Compound, Space group, Method, Result
A-site-ordered perovskite CeCu₃Cr₄O₁₂, -, r²SCAN+U, states at the Fermi level per eV per atom of its element (Ce 5d) 0.014; states at the Fermi level per eV per atom of its element (Ce 4f) 0.14; states at the Fermi level per eV per atom of its element (Cu 3d) 0.25; states at the Fermi level per eV per atom of its element (Cr 3d) 0.076; states at the Fermi level per eV per atom of its element (O 2p) 0.092
Ni₂₀Zn₃B₆, Fm3̄m, r²SCAN, nearest neighbours (Ni–B) 2.05 Å; nearest neighbours (Ni–Zn) 2.39 Å
RbTlCo₂Br₆, C2/c, r²SCAN+U+rVV10, "sizes of spin moments (with spin-orbit coupling, Co) 2.58 μB"
Rh2S2BrCl, Cm, r²SCAN+rVV10 shifted to the HSE06 gap, refractive index at long wavelengths 2.92; electronic permittivity 8.51; refractive index at 589 nm 3.41; birefringence at long wavelengths 0.542; birefringence at 589 nm 0.669; onset of direct absorption at 1 per μm 2.20 eV